First-principles data

- orthorhombic AgZn₂GaSe₄ in Fmm2: HSE06 hole effective mass (harmonic mean over directions) 0.353 m₀
- orthorhombic InGaSe₃ in Cmc2₁: rVV10 hole effective mass (harmonic mean over directions) 0.570 m₀, Hill shear modulus 11.32 GPa, E_Hill 30.64 GPa, νH 0.353
- trigonal K₂PbSnAs₂ in P3m1: TM hole effective mass (harmonic mean over directions) 0.363 m₀
- monoclinic strontium pyroniobate in C2/m: PBEsol (remark: doubtful) hole effective mass (harmonic mean over directions) 1.772 m₀
- tetragonal Mg₂PbSiP₄ in I4̄: PBEsol hole effective mass (harmonic mean over directions) 0.297 m₀, Hill shear modulus 26.64 GPa, E_Hill 70.08 GPa, largest normal-mode wavenumber at the simulation cell's Brillouin-zone center 459.2 1/cm, formation energy referenced to the I4̄2d phases of MgSiP₂ and MgPbP₂ 2.895 meV/atom, νH 0.315
- orthorhombic BaSr₃Rh₂H₁₀ in Pmm2: PBEsol hole effective mass (harmonic mean over directions) 1.413 m₀, formation energy referenced to the I4mm phases of Sr₂RhH₅ and Ba₂RhH₅ 7.078 meV/atom
- Cu4Cd2TiSnSe4Te4 in Amm2: OFR2 (remark: doubtful: the gap is so narrow that the bands may be inverted) hole effective mass (harmonic mean over directions) 0.287 m₀
- hexagonal nickel(IV) oxide in P6₃mc, 2D sheet, 1 ML: rVV10 (remark: doubtful: two programs disagree under rVV10) hole effective mass (harmonic mean over directions) 4.145 m₀
- monoclinic ZrSn₄S₁₀ in C2/m, 2D sheet, 2-layer: r2SCAN+D3(BJ)-ATM hole effective mass (harmonic mean over directions) 0.406 m₀
- monoclinic Mg₃Be₃NiO₈ in C2/m: PBEsol hole effective mass (harmonic mean over directions) 1.308 m₀, largest normal-mode wavenumber at the simulation cell's Brillouin-zone center 717.4 1/cm
- rhombohedral Bi₂PbSnO₆ in R3: mBJ (remark: doubtful) hole effective mass (harmonic mean over directions) 1.465 m₀
- monoclinic TiRe₂S₃Se₃ in Cm: r2SCAN+D3(BJ) (remark: doubtful: the gap is so narrow that the bands may be inverted) hole effective mass (harmonic mean over directions) 1.565 m₀
- AgCoCl3 in Cmc21: r2SCAN+rVV10 (remark: not the ground state) hole effective mass (harmonic mean over directions) 2.402 m₀, maximum local spin moment 2.563 μ_B
- tetragonal BeMg₃S₄ in I4̄2m: PBEsol hole effective mass (harmonic mean over directions) 0.627 m₀
- monoclinic Ca₃HfZr₂N₆ in C2/m: vdW-DF3-opt2 hole effective mass (harmonic mean over directions) 0.398 m₀
- tetragonal Ba₃Lu₂O₆ in I4/mmm: HISS+SOC (remark: doubtful) hole effective mass (harmonic mean over directions) 1.517 m₀
- tetragonal rubidium aluminate in I4̄2d: LDA hole effective mass (harmonic mean over directions) 1.791 m₀
- monoclinic CaMnCl₆ in C2, 2D sheet, 2-layer: HISS (remark: doubtful) hole effective mass (harmonic mean over directions) 4.288 m₀
- Ca3CdO2S2 in Pmm2: PBEsol (remark: doubtful) hole effective mass (harmonic mean over directions) 0.675 m₀
- triclinic MgAlGaS₂Se₂ in P1: mBJ hole effective mass (harmonic mean over directions) 1.853 m₀
- cubic Li₄HfTi₃Rh₄Pb₄ in P4̄3m: PBEsol (remark: doubtful) hole effective mass (harmonic mean over directions) 0.987 m₀
- monoclinic V₂CdCl₆ in C2/m, 2D sheet, 1 ML: HSE06 (remark: not the ground state; doubtful) hole effective mass (harmonic mean over directions) 4.934 m₀
- monoclinic ordered WSe₁.₅Te₀.₅ in P2/m, 2D sheet, 2-layer: TASK hole effective mass (harmonic mean over directions) 0.912 m₀
- rhombohedral HfSeHBr in R3m, 2D sheet, 2-layer: BEEF-vdW hole effective mass (harmonic mean over directions) 0.576 m₀